First-principles data

We ran r2SCAN on Hf migration by the vacancy mechanism in Ru2Al3 [I4/mmm] (starting from Hf on Ru's site and a vacancy of Ru, whose lowest pair has Hf moved to Al's site) and found that its Bader charge on Hf at the saddle point is 1.23 e, its μ(Hf) at the transition state is 0 μB, its transition-state relaxation volume is 15.0 Å3, its shortest Hf-Al interatomic distance at the saddle point is 2.70 Å and its shortest Hf-Ru interatomic distance at the saddle point is 2.80 Å.
We ran r2SCAN on Hf replacing La complexed with N replacing O (HfLa–NO) in A-type lanthana (charge 0, on the O site with 4 La at 2.37 to 2.45 Å, atom: Hf with 1 N at 1.96 Å and 3 O at 2.02 Å, part of the defect) and found that its Hf Bader charge q (ground state) is 2.33 e.